Calculated properties

Ge4SiC [P3m1]
functional: DFT-PBEsol
theoretical electronic band gap: 0.00 eV

TaZrAl4 [F-43m]
functional: DFT-r2SCAN
heat of formation: -0.42 eV atom⁻¹

CH4N2Te [P2_1/c]
functional: HSE06+D3(BJ)
theoretical smallest direct gap: 4.228 eV
Hill-averaged shear modulus G_H: 4.95 GPa
Young's modulus (Voigt–Reuss–Hill average): 13.06 GPa
VRH Poisson's ratio: 0.318

HfRuIn5 [P4/mmm]
functional: PET-OMat-S (machine-learned potential)
heat of formation: -0.06 eV atom⁻¹

Ti4Ru5Al [P4/mmm]
functional: SevenNet-l3i5 (machine-learned potential)
elastic stiffness constant C44: 62.59 GPa
VRH Poisson's ratio: 0.365
polycrystalline longitudinal sound velocity: 6.501 km/s
v_t (polycrystal): 2.995 km/s
Θ_D (elastic): 412.4 K

LaPtAlO6 [P312]
functional: DFT-PBEsol
heat of formation: -1.99 eV atom⁻¹

Hf2TiIrO8 [C2/m], -4.5% biaxial strain in the (001) plane
functional: DFT-r2SCAN
magnetic moment: 0.08 μB/atom

Ti2Zr2O [P4/mmm], on the lattice of Hf2Zr2O
functional: SCAN
D(E) averaged from about 0.2 eV below to about 0.2 eV above E_F: 0.904 states/eV per atom

RuAuCd2In2 [P4/mmm]
functional: DFT-PBEsol
frequency of the lowest Γ-point optical mode (negative values denote imaginary frequencies): 17.27 cm^-1

VNbO4 [I-4m2]
functional: DFT (LDA)
remark: doubtful: it includes the strain energy of another functional's geometry
E − E(P-421m): 62.97 meV per atom

LaTlS2 [Imma]
functional: DFT-r2SCAN
hole effective mass (harmonic mean over directions): 0.679 m₀
energy relative to the R-3m ordering: 119.2 meV per atom

cubic K2SnCl6 [Fm-3m]
functional: AM05
bulk modulus B: 10 GPa
experiment: bulk modulus = 14.3 GPa

Pd6Ga [R-3]
functional: r²SCAN+D3(BJ)
D(E) averaged from about 0.2 eV below to about 0.2 eV above E_F: 0.847 states/eV per atom

ScIn2Se4 [R-3m]
functional: r²SCAN+D3(BJ)
atomic volume: 27.4 Å3/atom

C4H10Se [P1], +1.5% biaxial strain in the (010) plane
functional: DFT-r2SCAN
theoretical smallest direct gap: 3.988 eV

SiBi4Se7 [P-3m1]
functional: mTASK
theoretical electronic band gap: 0.99 eV